First-principles data

## OsFr3H7 (space group Fmm2, orthorhombic)
r2SCAN shifted to the HSE06 gap results
refractive index along the a axis at 589 nm: 1.99
refractive index at 589 nm for light polarized along b: 2.03
refractive index n in the crystallographic c direction at λ = 589 nm: 1.98

## ScNdGe (space group I4/mmm, tetragonal)
r2SCAN results
R(450 nm): 45 %
R(550 nm): 46 %
R(633 nm): 50 %
R(650 nm): 50 %

## AuKS5 (space group Ibam, orthorhombic)
r2SCAN results
me*: 1.00 m0

## TlGeON (space group Pca21)
r2SCAN+rVV10 results
E_f: -0.77 eV atom⁻¹

## Ga2Pd3Ca3 (space group Cmcm, orthorhombic)
r2SCAN results
CIE 1976 lightness: 84
color coordinate a*: -3
colour coordinate b*: 12
chroma C*: 12

## SnZrHf2 (space group Cmcm, orthorhombic)
r2SCAN results
interband contribution to ε2 at 0.5 eV: 55
interband contribution to ε2 at 0.75 eV: 45
interband contribution to ε2 at 1 eV: 33
interband contribution to ε2 at 1.25 eV: 26
interband contribution to ε2 at 1.5 eV: 24
interband contribution to ε2 at 2 eV: 20

## Rb2Na2GeS4 (space group C2/c)
r2SCAN+rVV10 results
principal EFG component Vzz at the Ge site: -1.93 ×10²¹ V/m²
Ge-site field-gradient asymmetry parameter: 0.63
magnitude of the Ge quadrupole coupling constant: 9.14 MHz
frequency of the uppermost Ge NQR line: 1.47 MHz

## RuLa4Ca (space group P2_1/m, monoclinic)
r2SCAN results
per-atom electron population of the occupied La(5d) states: 2.3
La 5d-band center vs. VBM (occupied states): -1.27 eV
per-atom electron population of the occupied La(4f) states: 0.1
La 4f-band center vs. VBM (occupied states): -1.43 eV
per-atom electron population of the occupied Ru(4d) states: 7.3
Ru 4d-band center vs. VBM (occupied states): -2.19 eV

## NbBr3F6 (space group P-1)
r2SCAN+rVV10 results
calculated direct band gap: 1.98 eV

## IrCo3Fe4 (space group P4/mmm, tetragonal)
r2SCAN results
magnetic moment at the Fe site: 3.18 μB
magnetic moment at the Ir site: 0.89 μB

## Ir2TaYSb2 (space group Pmn2_1, orthorhombic)
r2SCAN results
E_hull: 16 meV/atom
crystal binding energy relative to isolated atoms: 6.11 eV atom⁻¹
crystallographic density Dx: 11.56 g/cm3
formation energy per atom including spin-orbit coupling: -0.863 eV atom⁻¹

## Ru3Zr3Ge2B (space group P-62m, hexagonal)
r2SCAN results
interband contribution to ε2 at 3 eV: 21
interband contribution to ε2 at 5 eV: 11